Computed values

amorphous In-Zn-O with In:Zn = 1:5, Zn atom (neighbours O at 1.90, 1.92, 1.95 and 2.33 Å; nearest metal Zn at 2.81 Å; 2.64 Å from the defect) at an O vacancy (charge +2; the missing O was bonded to 2 In and 2 Zn; nearest metals In at 2.4 Å, In at 2.5 Å, Zn at 2.6 Å, Zn at 2.6 Å and Zn at 3.4 Å) / r²SCAN (remark: such values missed their lab check; a learned potential made the glass) / ⁶⁷Zn quadrupolar coupling constant C_Q: 38.3 MHz / EFG asymmetry parameter η: 0.53
amorphous In-Zn-O with In:Zn = 1:3, Zn atom (bonded to 3 O; 3.89 Å from the defect) at interstitial H (charge +1; as a hydroxyl; nearest metals Zn at 2.3 Å, Zn at 2.5 Å, In at 2.6 Å, In at 2.9 Å and Zn at 2.9 Å) / LAK on r2SCAN geometries (remark: such values missed their lab check; a learned potential made the glass; includes a lasting rearrangement of the glass) / ⁶⁷Zn quadrupolar coupling constant C_Q: 55.6 MHz